1. ScAl2InO6 (R3), on the lattice of ScInGa2O6: PBE average nearest-neighbor distance ⟨dNN⟩ 1.980 angstrom, average distance from the Al site to its 6 nearest neighbors 2.025 angstrom